Computed values

With r2SCAN, we obtain for PdGeF6 (space group R-3) (at 300 K) a κL along a of 6.9 W/m-K, a phonon thermal conductivity along b of 6.9 W/m-K and a lattice thermal conductivity along the c axis of 9.1 W/m-K. With r2SCAN, we obtain for stannite CuZn2InS4 (space group I-42m) (at 600 K) a lattice thermal conductivity κL of 5.6 W/m-K, a monoisotopic lattice thermal conductivity of 5.6 W/m-K, a polycrystalline lattice thermal conductivity (100 nm grain size) of 3.0 W/m-K, a phonon thermal diffusivity Dph of 2.8 mm²/s, a ρc_v of 1.98 MJ/(m³ K) and an anharmonic phonon line width in % of frequency (heat-capacity-weighted average) of 3.8. Calculations on AgSb5O13 (space group Cmcm) (at 300 K) with r2SCAN yield a lattice thermal conductivity κL of 3.1 W/m-K, a monoisotopic lattice thermal conductivity of 3.1 W/m-K, a polycrystalline lattice thermal conductivity (100 nm grain size) of 2.7 W/m-K, a phonon thermal diffusivity Dph of 1.3 mm²/s, a ρc_v of 2.38 MJ/(m³ K) and an anharmonic phonon line width in % of frequency (heat-capacity-weighted average) of 1.9. With r²SCAN+U, we obtain for NiMg2F6 (space group #136) (at 300 K) a lattice thermal conductivity κL of 14 W/m-K, a monoisotopic lattice thermal conductivity of 15 W/m-K, a polycrystalline lattice thermal conductivity (100 nm grain size) of 10 W/m-K, a phonon thermal diffusivity Dph of 4.6 mm²/s, a ρc_v of 3.09 MJ/(m³ K) and an anharmonic phonon line width in % of frequency (heat-capacity-weighted average) of 1.3. Calculations on stannite SnMnCu2Se4 (space group #121) (at 300 K) with r2SCAN yield a lattice thermal conductivity κL of 4.8 W/m-K, a monoisotopic lattice thermal conductivity of 4.8 W/m-K, a polycrystalline lattice thermal conductivity (100 nm grain size) of 2.2 W/m-K, a phonon thermal diffusivity Dph of 2.9 mm²/s, a ρc_v of 1.67 MJ/(m³ K) and an anharmonic phonon line width in % of frequency (heat-capacity-weighted average) of 3.2. With r2SCAN, we obtain for ZrPdKF7 (space group #52) (at 300 K) a κL along a of 0.94 W/m-K, a phonon thermal conductivity along b of 1.1 W/m-K and a lattice thermal conductivity along the c axis of 0.85 W/m-K. Calculations on CuBaP (space group #187) (at 300 K) with r2SCAN yield a lattice thermal conductivity κL of 4.3 W/m-K, a monoisotopic lattice thermal conductivity of 4.4 W/m-K, a polycrystalline lattice thermal conductivity (100 nm grain size) of 2.9 W/m-K, a phonon thermal diffusivity Dph of 2.5 mm²/s, a ρc_v of 1.70 MJ/(m³ K) and an anharmonic phonon line width in % of frequency (heat-capacity-weighted average) of 2.7. Calculations on Cr3InMn2Se8 (space group #166) (at 600 K) with r2SCAN yield a κL along a of 3.2 W/m-K, a phonon thermal conductivity along b of 3.2 W/m-K and a lattice thermal conductivity along the c axis of 3.2 W/m-K. With r²SCAN+U, we obtain for AlFeCoO4 (space group #91) (at 300 K) a κL along a of 18 W/m-K, a phonon thermal conductivity along b of 18 W/m-K and a lattice thermal conductivity along the c axis of 20 W/m-K. With r2SCAN, we obtain for Ta2Si (space group I4/mcm) (at 600 K) (remark: metallic, and in good metals electrons carry most of the heat; by r2SCAN, their part is 21 W/(m K) at 300 K; the lattice part leaves out scattering by electrons, so may be too high) a κL along a of 19 W/m-K, a phonon thermal conductivity along b of 19 W/m-K and a lattice thermal conductivity along the c axis of 22 W/m-K. Calculations on SrSc2O4 (space group Cmcm) (at 300 K) with r2SCAN yield a κL along a of 11 W/m-K, a phonon thermal conductivity along b of 6.9 W/m-K and a lattice thermal conductivity along the c axis of 7.9 W/m-K. With r²SCAN+rVV10, we obtain for Ba6Te3SeS2 (space group #12) (at 600 K) a κL along a of 1.7 W/m-K, a phonon thermal conductivity along b of 1.6 W/m-K and a lattice thermal conductivity along the c axis of 1.8 W/m-K.